Simulation summary

triclinic Co2Mo2Te2O13 [P1, #1] by r2SCAN+U+rVV10 → elastic shear modulus 21 GPa, Young's modulus 53 GPa
monoclinic Cr2PoTe2 [C2/c, #15] by r²SCAN → elastic shear modulus 26 GPa, Young's modulus 65 GPa
SbAs [Pnma] by r2SCAN+rVV10 → elastic shear modulus 19 GPa, Young's modulus 46 GPa
KBa3PbBi [Pmc21] by r2SCAN+rVV10 → elastic shear modulus 7.2 GPa, Young's modulus 18.5 GPa
orthorhombic CaMg2Pd [Cmcm, #63] by r²SCAN → elastic shear modulus 20 GPa, Young's modulus 52 GPa
cubic Ta2Ir6C [Fm-3m, #225] by r²SCAN → elastic shear modulus 83 GPa, Young's modulus 230 GPa
orthorhombic MgZrFe2Co2 [Imm2, #44] by r²SCAN → elastic shear modulus 71 GPa, Young's modulus 180 GPa
tetragonal KFe4N4 [I4/m, #87] by r²SCAN → elastic shear modulus 64 GPa, Young's modulus 165 GPa
Mn2InWO6 [P1] by r2SCAN+U → elastic shear modulus 63 GPa, Young's modulus 169 GPa
rhombohedral NaMgScWO6 [R3, #146] by r²SCAN → elastic shear modulus 81 GPa, Young's modulus 206 GPa
tetragonal BaAg2Se2 [I41/amd, #141] by r²SCAN → elastic shear modulus 11 GPa, Young's modulus 30 GPa
trigonal Ca9Sn3O2 [P-3m1, #164] by r²SCAN → elastic shear modulus 43 GPa, Young's modulus 100 GPa
orthorhombic HfP2S6 [Fdd2, #43] by r²SCAN → elastic shear modulus 6 GPa, Young's modulus 15 GPa
tetragonal Mn2NbSb [I4/mmm, #139] by r²SCAN → elastic shear modulus 36 GPa, Young's modulus 95 GPa
rhombohedral HfTa2W3 [R3m, #160] by r²SCAN → elastic shear modulus 104 GPa, Young's modulus 271 GPa
cubic AsTeCl [F-43m, #216] by r2SCAN+rVV10 → elastic shear modulus 12 GPa, Young's modulus 31 GPa
orthorhombic vanadium diiodide (VI2) [Pnnm, #58] by r2SCAN+U+rVV10 → elastic shear modulus 21 GPa, Young's modulus 53 GPa
orthorhombic Ni3PdO4 [Cmmm, #65] by r²SCAN → elastic shear modulus 82 GPa, Young's modulus 217 GPa
BeAl2O4 [Pnma] by r²SCAN → elastic shear modulus 163 GPa, Young's modulus 398 GPa [observed: shear modulus = 158.58 GPa (olivine, 298 K, Hill average from single-crystal constants, ultrasonic pulse), Young's modulus = 446 GPa]
eta-manganese(II) nitride by r²SCAN → elastic shear modulus 93 GPa, Young's modulus 229 GPa
HfV3Al12 [P42/mnm] by r²SCAN → elastic shear modulus 104.6 GPa, Young's modulus 245 GPa
trigonal SrCd2O3 [P-3m1, #164] by r²SCAN → elastic shear modulus 47 GPa, Young's modulus 126 GPa
tetragonal NiTeO4 [I41md, #109] by r2SCAN+U → elastic shear modulus 77 GPa, Young's modulus 202 GPa
Ti2MoTe4 [C2/m] by r²SCAN → elastic shear modulus 38 GPa, Young's modulus 93 GPa
tetragonal LaCo2 [I41/amd, #141] by r²SCAN → elastic shear modulus 27 GPa, Young's modulus 74 GPa
monoclinic NaNi3O6 [Cm, #8] by r2SCAN+U+rVV10 → elastic shear modulus 39 GPa, Young's modulus 100 GPa
monoclinic CsAgCuF6 [C2/c, #15] by r2SCAN+rVV10 → elastic shear modulus 16 GPa, Young's modulus 43 GPa
Mg2MnGa2V3O2(PO4)4(OH)F [Pm] by r2SCAN+U → elastic shear modulus 41 GPa, Young's modulus 109 GPa
triclinic Sr16Cu8O23 [P-1, #2] by r2SCAN+U → elastic shear modulus 57 GPa, Young's modulus 145 GPa
tetragonal Ti3Si [I-4, #82] by r²SCAN → elastic shear modulus 65 GPa, Young's modulus 168 GPa
Hf25Zr6FeC32 [Pm-3m] by r²SCAN → elastic shear modulus 183 GPa, Young's modulus 438 GPa
cubic TaNb3Mn8AlSn3 [Pm-3m, #221] by r²SCAN → elastic shear modulus 52 GPa, Young's modulus 136 GPa